{"formula": "rhombohedral TlHoS₂", "sg": "#166", "xc": "r²SCAN+rVV10", "density [g/cm³]": 7.08, "formation energy ΔEcp relative to the most competing phases [meV/atom]": -41}
{"formula": "rhombohedral Sn₄Te₃", "sg": "#166", "xc": "rev-vdW-DF2", "density [g/cm³]": 6.52, "formation energy ΔEcp relative to the most competing phases [meV/atom]": 100, "density of states at the Fermi energy [per eV per atom]": 0.47}
{"formula": "tetragonal Zr₆RuOs₂", "sg": "#139", "xc": "revTPSS", "density [g/cm³]": 10.12, "density of states at the Fermi energy [per eV per atom]": 0.98}
{"formula": "monoclinic Cs₄PrDy₂BiSeS₇", "sg": "#8", "xc": "r²SCAN", "density [g/cm³]": 5.11, "formation energy ΔEcp relative to the most competing phases [meV/atom]": 15}
{"formula": "rhombohedral Na₂Zn₉Al₈", "sg": "#166", "xc": "r²SCAN", "density [g/cm³]": 4.49, "formation energy ΔEcp relative to the most competing phases [meV/atom]": 45, "cohesion energy [eV per atom]": 2.34, "density of states at the Fermi energy [per eV per atom]": 0.28}
{"formula": "orthorhombic Bi₂GeO₅", "sg": "#36", "xc": "r²SCAN", "density [g/cm³]": 8.09, "formation energy ΔEcp relative to the most competing phases [meV/atom]": 8, "cohesion energy [eV per atom]": 4.36}
{"formula": "tetragonal Ba₂CuMoO₆", "sg": "#139", "xc": "r²SCAN+U", "density [g/cm³]": 6.57, "formation energy ΔEcp relative to the most competing phases [meV/atom]": 12}
{"formula": "WO3", "sg": "R3c", "xc": "r²SCAN", "density [g/cm³]": 7.13, "formation energy ΔEcp relative to the most competing phases [meV/atom]": 10, "cohesion energy [eV per atom]": 6.43, "lab value": "WO3 (P21/c): cohesive energy 2439.8 kJ/mol (atomisation enthalpy at 298 K); WO3 (monoclinic, P21/c): density 7.2 g/cm³"}
{"formula": "tetragonal GaV₂O₄", "sg": "#141", "xc": "r²SCAN", "density [g/cm³]": 5.36, "formation energy ΔEcp relative to the most competing phases [meV/atom]": -24, "cohesion energy [eV per atom]": 5.79, "density of states at the Fermi energy [per eV per atom]": 0.17}
{"formula": "monoclinic AgZnInTe₃", "sg": "#8", "xc": "r²SCAN+rVV10", "density [g/cm³]": 5.87, "formation energy ΔEcp relative to the most competing phases [meV/atom]": 14, "cohesion energy [eV per atom]": 2.86}
{"formula": "rhombohedral NaVO₃", "sg": "#161", "xc": "r²SCAN", "density [g/cm³]": 3.79, "formation energy ΔEcp relative to the most competing phases [meV/atom]": 62, "cohesion energy [eV per atom]": 5.28, "lab value": "NaVO3 (β, metamunirite, Pnma): density 2.92 g/cm³ (calculated from unit cell, X-ray)"}
{"formula": "rhombohedral Na₂Mg₂N", "sg": "#166", "xc": "r²SCAN", "density [g/cm³]": 1.67, "formation energy ΔEcp relative to the most competing phases [meV/atom]": 149, "cohesion energy [eV per atom]": 2.38, "density of states at the Fermi energy [per eV per atom]": 0.28}
{"formula": "Sc5TiB8O2", "sg": "P2/m", "xc": "r²SCAN", "density [g/cm³]": 4.08, "formation energy ΔEcp relative to the most competing phases [meV/atom]": 13, "cohesion energy [eV per atom]": 6.54, "density of states at the Fermi energy [per eV per atom]": 0.21}
{"formula": "orthorhombic TiNi₄H", "sg": "#65", "xc": "r²SCAN", "density [g/cm³]": 8.10, "formation energy ΔEcp relative to the most competing phases [meV/atom]": 25, "cohesion energy [eV per atom]": 4.56, "density of states at the Fermi energy [per eV per atom]": 0.31}
{"formula": "rhombohedral BeInAsTe", "sg": "#160", "xc": "r²SCAN+rVV10", "density [g/cm³]": 5.31, "cohesion energy [eV per atom]": 3.40, "density of states at the Fermi energy [per eV per atom]": 0.008}
{"formula": "tetragonal Zn(NH₂)F", "sg": "#107", "xc": "r²SCAN", "density [g/cm³]": 2.86, "formation energy ΔEcp relative to the most competing phases [meV/atom]": 19, "cohesion energy [eV per atom]": 3.38}